NbTiC (Pmmn, No. 59)
functional: DFT-r2SCAN
electronic density of states near the Fermi level (within about 0.2 eV): 0.575 states/eV per atom
Drude ħω_p (rms average over x, y and z): 4.250 eV
orientation-averaged ρλ product: 11.28 10⁻¹⁶ Ω m²

Ga2At3 (I41/amd)
functional: DFT (LDA)
V/N: 34.7 Å^3/atom

Zn2AlNO2 (Cmc2_1, No. 36)
functional: DFT-PBEsol
reciprocal of the direction-averaged inverse hole effective mass: 0.976 m_0
polycrystalline shear modulus in the Voigt-Reuss-Hill approximation: 61.66 GPa
aggregate Young's modulus Y (VRH): 163.7 GPa
ν (Hill average): 0.327
isotropic aggregate VP: 6.928 km/s

Ag5Al (P4/mmm), at 1.5 GPa
functional: DFT-HSE06
remark: without LO-TO splitting
ω_max(Γ): 238 cm^-1

CdZn4SeTe4 (R3m)
functional: DFT-PBEsol
single-crystal elastic constant C13: 30.72 GPa
single-crystal elastic constant C33: 93.15 GPa
single-crystal elastic constant C44: 18.56 GPa
ν (Hill average): 0.311
isotropic aggregate VP: 3.698 km/s
S-wave velocity of the polycrystalline material: 1.938 km/s

Pb2SSe (I-42d, No. 122)
functional: r²SCAN+rVV10
ΔHf: -0.40 eV atom⁻¹

NbMoCuAl5 (Pmm2)
functional: DFT-PBEsol
electrical resistivity at 300 K: 36.8 uOhm cm

Ta3CuZn2 (P4/mmm, No. 123)
functional: DFT-HSE06
electronic density of states near the Fermi level (within about 0.2 eV): 0.431 states/eV per atom